Computed values

[detailed balance with unit sticking on optB88-vdW//rev-vdW-DF2] C2H6_ads on ruthenium (10-15) (remark: the same calculation in rev-vdW-DF2 missed its lab check on binding energies): log10 of the desorption rate constant in s⁻¹ (200 °C) = 9.7, log10 of the desorption rate constant in s⁻¹ (300 °C) = 10.5, log10 of the desorption rate constant in s⁻¹ (400 °C) = 11.0
[ωB97M-V//ωB97X-D3(BJ)] the gas-phase protolysis SiH3N(CH3)2 + CH3OH → SiH3OCH3 + HN(CH3)2: reaction enthalpy at 298 K = -40.8 kJ/mol, Gibbs energy of reaction at 100 °C and 1 bar = -41.7 kJ/mol, Gibbs energy of reaction at 200 °C and 1 bar = -41.7 kJ/mol, Gibbs energy of reaction at 300 °C and 1 bar = -41.6 kJ/mol, Gibbs energy of reaction at 400 °C and 1 bar = -41.5 kJ/mol
[optB88-vdW//rev-vdW-DF2] H2O on the silicon-terminated PtSi(011) surface, Miller index referred to axes b < a < c (remark: the same calculation in rev-vdW-DF2 missed its lab check): adsorption energy (negative if bound) = -0.50 eV
[ωB97M-V//ωB97X-D3(BJ)] unimolecular decomposition CHCl⁻ → H⁻ + CCl in vacuum (remark: not checked against measurements): dissociation energy at 0 K = 3.78 eV
[r2SCAN+rVV10] BPSG with an atomic ratio B:P:Si = 3:2:14 (modeled as Si28B6P4O75), reaction B-O + HCl → B-Cl + H-O of one molecule with one B-O bond, at one 1.37 Å bond picked for a low transition state, with the attacked B bonded to 3 O, and the leaving O to 1 B and 1 Si at an angle of 118° to the bond, in the product (remark: the glass is a bond-switching model; the attacked bond doesn't fully break): distance from the attacked B to the leaving O = 1.60 Å, distance from the attacked B to the molecule's Cl = 1.88 Å, distance from the molecule's Cl to the transferred H = 2.75 Å, distance from the leaving O to the transferred H = 0.98 Å
[TASK on r2SCAN+rVV10 geometries] short-circuited TaC(111)/Al0.67Sc0.33N(0001)/TaC(111) capacitor with a wurtzite film and Ta-terminated electrodes, 8-cation-layer film, minority cations ordered in zigzag chains, NaCl-type TaC electrodes strained to the film's lattice, monodomain, sharp interfaces (remark: not checked against measurements; carriers spilled into the film in r2SCAN+rVV10, so barriers and fields reflect a pinned band edge, not the interface): out-of-plane electric field in the film (negative if it opposes the polarization) = -7.7 MV/cm
[r2SCAN meta-GGA] Si impurity at the coincidence interface of (110)-oriented Mo and (0001)-oriented Ru, one solute per 1.05 nm² of interface, lattice-matched at 15:16 surface cells with a 24.7° twist, mismatch strain of 3% and 0.9% taken up by Ru (remark: not checked against measurements; an idealized interface, with no sites tried inside the Ru): segregation energy from a substitutional site in bulk Mo (negative if bound) (most stable site) = -0.58 eV
[rev-vdW-DF2//r2SCAN+rVV10] a-SiO2 with a surface OH coverage of 4.1 per nm², reaction OH* + Hhfac → hfac* + H2O (Hhfac = hexafluoroacetylacetone (enol)), supercell area of 1.45 nm² (remark: not checked against measurements; one patch of a glass that a learned potential made; the slab has a lower form): reaction energy (from the separated reactants to the adsorbed products) = -0.21 eV, reaction energy (from the separated reactants to the separated products) = 0.10 eV, desorption energy of the gaseous product = 0.31 eV
[PBEsol (partly with r2SCAN force constants) + T-matrix and Boltzmann transport] cubic BN, arsenic at the nitrogen position, neutral charge state (remark: the same calculation in r2SCAN missed its lab check): lattice thermal conductivity at 300 K (1e17 defects/cm³) = 864 W/(m K), lattice thermal conductivity at 300 K (1e18 defects/cm³) = 829 W/(m K), lattice thermal conductivity at 300 K (1e19 defects/cm³) = 670 W/(m K), lattice thermal conductivity at 300 K (1e20 defects/cm³) = 347 W/(m K), lattice thermal conductivity at 300 K (1e21 defects/cm³) = 109 W/(m K)
[rev-vdW-DF2//r2SCAN+rVV10] aminated monoclinic HfO2(001), with 3.8 bridging NH2 and 3.8 bridging OH per nm², reaction N-H* + Hf(NMe2)4 → N-Hf(NMe2)3* + HNMe2 (first ligand exchange), surface supercell of 1.06 nm² (remark: not checked against measurements): adsorption energy before reaction (negative if bound) = -0.96 eV, reaction energy (from the separated reactants to the separated products) = -0.81 eV, reaction energy (from the separated reactants to the separated products, at the best site found) = -0.87 eV, reaction energy (from the separated reactants to the adsorbed products, before desorption) = -1.08 eV, desorption energy of the gaseous product = 0.27 eV
[r2SCAN meta-GGA] Ta2C (space group P-3m1), ruthenium at the tantalum position, chemical-potential range limited by precipitation of the pure elements or by vacancies forming spontaneously, without other compounds as competing phases (remark: not checked against measurements): solution energy (Ta-rich, Ru from bulk Ru) = 1.86 eV, solution energy (C-rich, Ru from bulk Ru) = 0.76 eV
[HSE06 hybrid DFT] As2Se3 (space group C2/m), interstitial nickel (remark: a lower state may be missing; this method missed its lab check on levels): zero phonon line (electron capture at charge +2) = 0.62 eV, relaxation energy (electron capture at charge +2) = 0.38 eV
[RPBE on rescaled r2SCAN geometries] Al (space group Fm-3m), one oxygen atom captured by a single vacancy, exposed to H2O and H2 at 1 bar each, equilibrium vacancy population, compound formation suppressed (remark: not checked against measurements; beyond the dilute limit, so only a formal value): log10 of the solubility in O atoms per host atom (100 °C) = 2.6, log10 of the solubility in O atoms per host atom (400 °C) = 0.9, log10 of the solubility in O atoms per host atom (800 °C) = 0.3
[CCSD(T)//ωB97X-D3(BJ)] vapor-phase conversion of MoCl4 and AlI3 into MoCl3I and AlClI2 by exchange of ligands (remark: not checked against measurements): reaction enthalpy at 298 K = -23.5 kJ/mol
[LAK on r2SCAN geometries] amorphous phase of In-Ga-Zn-O with 2:2:1 cation stoichiometry, O atom (bonded to 2 In and 2 Zn at 1.96 to 2.24 Å), defect-free quenched configuration #8 (remark: such values missed their lab check; a learned potential made the glass): quadrupole coupling C_Q of ¹⁷O = 2.66 MHz
[r2SCAN meta-GGA] RuAl (space group Pm-3m), one C atom captured by the Al monovacancy, C coordinated by 4 Ru and 1 Al (remark: rough, from a coarse k-mesh): relaxation volume = -1.5 Å³
[ωB97M-V/SMD//B3LYP-D4 with no outer waters] the aqueous equilibrium [MoO3(OH)]⁻ + H4SiO4 ⇌ [MoO3(H3SiO4)]⁻ + H2O, ligand, in any protonation state: silicate (remark: not checked against measurements, and ωB97M-V/SMD's mean absolute error on binding constants is 8.1 log units): log10 of the equilibrium constant at 25 °C = 0.8, standard Gibbs energy of reaction at 25 °C = -4.8 kJ/mol
[HSE06 hybrid DFT] amorphous SiO2 with an amorphous HfO2 overlayer, Si atom (bonded to 4 O at 1.59 to 1.63 Å; 3.3 Å from the defect's centre; 1.4 Å into the amorphous SiO2 from the interface) at Ti on Hf's site (charge -1; spin moment 1 μB; at the interface) in a stack (remark: one small model of the interface; includes a wider rearrangement of the stack): intrinsic-atomic-orbital (IAO) charge of Si (ground state) = 1.77 e
[RPBE] diffusion of the Si vacancy along the (011) twin boundary in C54 TiSi2, with a the shortest axis and c the longest (remark: not checked against measurements): segregation energy from the same defect in bulk TiSi2 (negative if bound) = -0.36 eV
[rev-vdW-DF2] Pd_3 on single-layer MoS2, minimum-energy configuration found, non-reacted with the surface (remark: the same calculation in r2SCAN+rVV10 missed its lab check): binding energy per atom against isolated adatoms (positive if bound) = 0.16 eV, energy to detach one atom as an isolated adatom = 0.36 eV, energy per atom relative to the bulk metal = 1.52 eV, binding energy per atom against free atoms (positive if bound) = 2.50 eV
[CCSD(T)//ωB97X-D3(BJ)] gas-phase dissociation GeH3Me → GeH3 + CH3 (remark: not checked against measurements): bond dissociation energy at 0 K = 3.32 eV
[HSE06 on r2SCAN geometries] amorphous InGaZnO4, O atom (bonded to 1 In, 1 Ga and 2 Zn; 3.08 Å from the defect) at an O vacancy (charge +2; the missing O was bonded to 2 In and 2 Zn; nearest metals Zn at 2.0 Å, In at 2.2 Å, In at 2.5 Å, Zn at 2.6 Å and Ga at 3.1 Å) (remark: such values missed their lab check; a learned potential made the glass; includes a lasting rearrangement of the glass): quadrupole coupling C_Q of ¹⁷O = 2.85 MHz
[rev-vdW-DF2] dmap adsorbed on Ni(111), dmap: 1-dimethylamino-2-propoxide (remark: this method missed its lab check): formation energy (against CH4(g), H2O(g), NH3(g) and H2(g)) = 3.11 eV
[r2SCAN+rVV10] bare TiN(100), full inhibitor layer of N,N-dimethylaniline (bound by PhNMe2 → C8H10N* + ½ H2), 1.78 nm² cell, 2.2 molecules per nm² (remark: its electronic state is in doubt): mean length of the N-Ti bonds to the surface = 2.40 Å, mean length of the C-Ti bonds to the surface = 2.22 Å, mean Bader charge of a molecule's largest adsorbed fragment = -0.63 e, change in the cell's dipole moment from the uninhibited surface (positive if its positive end points outward) = -0.22 e Å